First-principles data

Q: What does DFT-PBEsol give for Sc3AuGa2 (P4/mmm)?
A: The lowest optical phonon at the zone centre (negative if imaginary) is 70.99 cm⁻¹.

Q: What does DFT-r2SCAN give for Cs2SiS3 (C2/m) (-2.25% uniaxial strain along [010], other dimensions held)?
A: The lowest optical phonon at the zone centre (negative if imaginary) is 29.64 cm⁻¹, the mean electronic relative permittivity is 3.321 and the long-wavelength refractive index (mean over directions) is 1.823.

Task: estimate the DFT (LDA) result for AgBa₂P (R3m).
Answer: lowest optical phonon at the zone centre (negative if imaginary) 68.77 cm⁻¹

Q: What does DFT-r2SCAN give for InPt₂Mg (I4/mmm) (-3% biaxial strain in the (001) plane)?
A: The lowest optical phonon at the zone centre (negative if imaginary) is 87.35 cm⁻¹.

Task: estimate the DFT-PBEsol result for CoNiRu4 (P4/mmm).
Answer: lowest optical phonon at the zone centre (negative if imaginary) 101.4 cm⁻¹

Task: estimate the PET-OMAD-S (machine-learned potential) result for GaCa₂Si₃ (Pmm2).
Answer: lowest optical phonon at the zone centre (negative if imaginary) 39.17 cm⁻¹

Task: estimate the MACE-MPA-0 (machine-learned potential) result for half-Heusler CdNaAs.
Answer: lowest optical phonon at the zone centre (negative if imaginary) 122.7 cm⁻¹

Q: What does HSE12s give for FeSi-type rhenium monosilicide?
A: The lowest optical phonon at the zone centre (negative if imaginary) is 133.8 cm⁻¹.

Task: estimate the PET-OMat-S (machine-learned potential) result for Zn₆MgO₇ (R3m).
Answer: lowest optical phonon at the zone centre (negative if imaginary) 43.65 cm⁻¹, mean lattice thermal conductivity at 300 K 30.85 W/(m K), lattice thermal conductivity across the c axis at 300 K 32.48 W/(m K), lattice thermal conductivity along the c axis at 300 K 27.58 W/(m K) and mean lattice thermal conductivity at 300 K with a single isotope of each element 33.28 W/(m K)

Task: estimate the PET-OMat-S (machine-learned potential) result for ZnAgYLa (F4̄3m).
Answer: lowest optical phonon at the zone centre (negative if imaginary) 77.00 cm⁻¹

Q: What does DFT-PBEsol give for ScY₂ZnN (P4/mmm)?
A: The lowest optical phonon at the zone centre (negative if imaginary) is 98.45 cm⁻¹.

Task: estimate the DFT-r2SCAN result for Sr2AuO2Br (R-3m).
Answer: lowest optical phonon at the zone centre (negative if imaginary) 53.23 cm⁻¹, mean electronic relative permittivity 3.662, long-wavelength refractive index (mean over directions) 1.914 and birefringence (extraordinary less ordinary index) 0.002

Q: What does DFT-PBEsol give for SnZr₂ (I4/mmm)?
A: The lowest optical phonon at the zone centre (negative if imaginary) is 158.8 cm⁻¹, the resistivity from phonons at 300 K (in the basal plane) is 66.30 μΩ cm, the resistivity from phonons at 300 K (along c) is 33.48 μΩ cm, the electron-phonon coupling constant λ is 0.375 and the electrons' mean free path at 300 K is 4.615 nm.

Q: What does PET-MAD-S 1.6 (machine-learned potential) give for HfSc₂O₅ (Cmcm)?
A: The lowest optical phonon at the zone centre (negative if imaginary) is 89.26 cm⁻¹, the mean lattice thermal conductivity at 300 K is 11.22 W/(m K) and the mean lattice thermal conductivity at 300 K with a single isotope of each element is 11.25 W/(m K).

Q: What does HSEsol give for Ni₂TaSi₂ (I4/mmm)?
A: The lowest optical phonon at the zone centre (negative if imaginary) is 141.1 cm⁻¹.

Q: What does DFT (LDA) give for Rh₃Ru (I4/mmm)?
A: The lowest optical phonon at the zone centre (negative if imaginary) is 180.2 cm⁻¹.